DFT results

interstitial O in amorphous In-Ga-Zn-O with an In:Ga:Zn atomic ratio of 3:1:2, site whose relaxed q = 0 state is a peroxy group, bonds in Å: first O to Zn 1.99, In 2.29 and In 2.36, second O to In 2.15 and 2.48 by r2SCAN meta-GGA (remark: a learned potential made the glass; not checked against measurements, and a related check on crystals missed; the RPA puts such levels lower in energy; one site in one model) => transition level (-2/0) below E_c 0.64 eV
interstitial O in amorphous InGaZnO4 (cooled at 270 K/ps), at a site where it rests at charge 0 as a peroxide ion, with O bonded to Zn at 2.01 Å, Zn at 2.05 Å, In at 2.34 Å, and O bonded to Zn at 2.06 Å, Ga at 2.14 Å by DD-PBE0 (remark: a learned potential made the glass; not checked against measurements, and a related check on crystals missed; a single hole may be bound too weakly; one site in one model; includes a lasting rearrangement of the glass; a lower form of another sort isn't counted) => acceptor level (-1/0) below E_c 0.97 eV, acceptor level (-1/0) above E_v 2.41 eV
interstitial O in amorphous In-Zn oxide (In:Zn = 1:5), at a site where it rests at charge 0 as a peroxide ion, with O bonded to In at 2.16 Å, In at 2.21 Å, and O bonded to Zn at 1.97 Å, Zn at 2.00 Å by HSE06 (relaxed in HSE06) (remark: a learned potential made the glass; not checked against measurements, and a related check on crystals missed; the RPA puts such levels lower in energy; one site in one model; includes a lasting rearrangement of the glass) => transition level (-2/0) below E_c 0.93 eV
H at an interstitial site in amorphous In-Nb oxide (In:Nb = 5:1 at. ratio), averaged over sites by HISS (remark: a learned potential made the glass; not checked against measurements; single trapped electrons weren't searched, and may be lower in hybrids) => (+1/-1) transition level below the conduction band minimum (only hydride configurations counted for charge -1) -0.46 eV
Cl occupying the oxygen site in amorphous 1:1:2 In-Ga-Zn oxide, where the host O had bonds of 1.90, 2.08, 2.09 and 2.25 Å to Ga, Zn, In and Zn, respectively by r2SCAN meta-GGA (remark: a learned potential made the glass; not checked against measurements; one site in one model; one of its charges may have a lower form; a lower form exists; includes a lasting rearrangement of the glass; in a larger cell the conduction band may take its electrons) => transition level (-1/+1) below E_c -0.74 eV
missing oxygen atom in amorphous Ga-Sn oxide with an Ga-to-Sn atomic ratio of 1:1, averaged over sites by DD-PBE0 (remark: a learned potential made the glass; not checked against measurements; some of its traps are shallow in r2SCAN, and may ionise in a larger cell; at some sites another trap is over 1 eV lower) => transition level (0/+2) below E_c 0.34 eV, E_c − E(+2/0), both charge states taken after any downhill hop 0.25 eV, +2/0 transition level below the conduction band, with both charges kept at one site 0.57 eV
interstitial H in amorphous In-Ga-Sn-Zn oxide (In:Ga:Sn:Zn = 2:1:1:2), N = 145 atoms, sample 2 by DD-PBE0 (remark: a learned potential made the glass; not checked against measurements) => (+1/-1) transition level below the conduction band minimum (most stable site for each charge state, hydride only for charge -1) -0.91 eV, +1/-1 transition level depth below the conduction band edge, from the global-minimum site of each charge state -0.44 eV
interstitial H in amorphous In-Al-Zn-O with an In:Al:Zn atomic ratio of 3:1:2, averaged over sites by HISS (remark: a learned potential made the glass; not checked against measurements; some of its traps are shallow in r2SCAN, and may ionise in a larger cell) => transition level (-1/+1) below E_c -0.33 eV, E_c − E(+1/-1), both charge states taken after any downhill hop -0.34 eV
H at an interstitial site in amorphous In-Y oxide (In:Y = 5:1 at. ratio), averaged over sites by HISS (remark: a learned potential made the glass; not checked against measurements) => (+1/-1) transition level below the conduction band minimum (only hydride configurations counted for charge -1) -0.61 eV
interstitial O in amorphous In-Zn oxide (In:Zn = 1:1), at a site where it rests at charge 0 as a peroxide ion, with O bonded to Zn at 1.99 Å, In at 2.13 Å, Zn at 2.46 Å, and O bonded to Zn at 1.94 Å, In at 2.42 Å by DD-PBE0 (remark: a learned potential made the glass; not checked against measurements, and a related check on crystals missed; a single hole may be bound too weakly; one site in one model; a lower form of another sort isn't counted) => acceptor level (-1/0) below E_c 0.73 eV, acceptor level (-1/0) above E_v 1.82 eV
F occupying the oxygen site in amorphous 3:2:1 In-Ga-Zn oxide, average over 3 sites with 2 In and 2 Ga in the first shell of the replaced oxygen by HSE06 hybrid DFT (remark: a learned potential made the glass; not checked against measurements; some of its traps are shallow in r2SCAN, and may ionise in a larger cell) => transition level (-1/+1) below E_c -0.74 eV
interstitial O in amorphous In-Ga-Zn-O with an In:Ga:Zn atomic ratio of 2:1:2, site stable as a peroxide at charge 0, O coordinated by Ga (2.12 Å) and In (2.23 Å), its partner O by Ga (1.94 Å) and Zn (1.97 Å) by HISS (remark: a learned potential made the glass; not checked against measurements, and a related check on crystals missed; one site in one model) => transition level (-2/0) below E_c 1.37 eV, transition level (-2/0) above E_v 1.94 eV